{"formula": "OsCs2Cl6", "sg": "Fm-3m, #225", "xc": "DFT (PBEsol)", "net magnetic moment μ [μB per atom]": 0.2}
{"formula": "MnMg3O4", "sg": "I4/mmm, #139", "case": "(100)-oriented surface, 6.4 Å film", "xc": "r2SCAN+rVV10", "remark": "not the ground state", "net magnetic moment μ [μB per atom]": 0.6}
{"formula": "NiRuMo", "case": "slab model of the (010) surface, about 8 Å thick (on the ordered crystal's own axes), with Co for the outermost Ni", "xc": "DFT (PBEsol)", "net magnetic moment μ [μB per atom]": 0.3}
{"formula": "MoZnF6", "sg": "C2/m, #12", "case": "nanosheet, 1 layer", "xc": "r2SCAN+rVV10", "net magnetic moment μ [μB per atom]": 0.2}
{"formula": "AlCoRh2", "sg": "P3m1, #156", "case": "(11-20)-oriented surface, 4.0 Å film", "xc": "DFT (PBEsol)", "net magnetic moment μ [μB per atom]": 0.5}
{"formula": "PuLa2B6C3", "sg": "R-3m, #166", "xc": "DFT (PBEsol)", "remark": "not the ground state", "net magnetic moment μ [μB per atom]": 0.4}
{"formula": "pyroxene CoSrGe2O6", "case": "(001)-oriented surface, 7.9 Å film", "xc": "DFT (r2SCAN)", "net magnetic moment μ [μB per atom]": 0.3}
{"formula": "VMoW2O8", "sg": "Cmm2, #35", "case": "(010)-oriented surface, 10.2 Å film", "xc": "DFT (r2SCAN)", "net magnetic moment μ [μB per atom]": 0.1}
{"formula": "K2CoF6", "sg": "Fm-3m", "xc": "rSCAN", "net magnetic moment μ [μB per atom]": 0.6}
{"formula": "VHf3S2Se6", "sg": "Cm, #8", "case": "nanosheet, 1 layer", "xc": "HSE06+D3(BJ)", "net magnetic moment μ [μB per atom]": 0.1}
{"formula": "FeNi3", "sg": "R-3m, #166", "case": "(11-20)-oriented surface, 3.7 Å film", "xc": "DFT (PBEsol)", "net magnetic moment μ [μB per atom]": 1.3}
{"formula": "AuMnO3", "sg": "P2_1/m, #11", "xc": "DFT (r2SCAN)", "remark": "not the ground state", "net magnetic moment μ [μB per atom]": 0.8}
{"formula": "CrV2B6", "sg": "P6/mmm, #191", "xc": "rMS-RPBEl", "net magnetic moment μ [μB per atom]": 0.1}
{"formula": "IrMn2N", "sg": "P-6m2, #187", "case": "(11-20)-oriented surface, 4.0 Å film", "xc": "DFT-LDA", "net magnetic moment μ [μB per atom]": 1.4}
{"formula": "Mn2Sc2CSi2", "sg": "I4/mmm, #139", "case": "(100)-oriented surface, 9.4 Å film", "xc": "DFT-LDA", "net magnetic moment μ [μB per atom]": 0.4}
{"formula": "WVO4", "sg": "Pmn21", "xc": "HSE12s", "remark": "doubtful: the k-mesh, or the interpolation on it, may be too coarse", "net magnetic moment μ [μB per atom]": 0.3}